Simulation summary

Formula	Space group	experiment	Functional	Bulk modulus [GPa]
Zr3Pt4Si4	Immm, orthorhombic	-	PET-OMat-S (machine-learned potential)	181
ordered Na0.125Li0.875	Im-3m, cubic	-	WC	12
Mg2Rh6C	Fm-3m	-	PBEsol	216
Sc3PdGaSn	I4/mmm, tetragonal	-	r²SCAN	85
CdZn2STe2	I-4m2	-	Stillinger-Weber (force field)	63
Zr4N5	C2/m, monoclinic	-	PET-MAD-S 1.6 (machine-learned potential)	206
MgScZr2	P4mm, tetragonal	-	PET-MAD-S 1.6 (machine-learned potential)	57
PdAu2Al6	Immm, orthorhombic	-	PET-OMat-S (machine-learned potential)	104
Li3Ag2O4	C2/m, monoclinic	-	MACE-MPA-0 (machine-learned potential)	64
WMoCr	P3m1, trigonal	-	PBEsol	291
cubic cobaltous oxide	Fm-3m, cubic	bulk modulus = 185 GPa (cubic, polycrystal, 293 K)	PET-OMat-S (machine-learned potential)	162
CdHg2S3	Cmc21, orthorhombic	-	PET-MAD-S 1.6 (machine-learned potential)	56